Calculated properties

According to GGA-PBEsol, Fr2NaGaF6 in Fm-3m (constrained to the Fr2NaInF6 lattice) has a lowest optical phonon at the zone centre (negative if imaginary) of 54.85 cm⁻¹.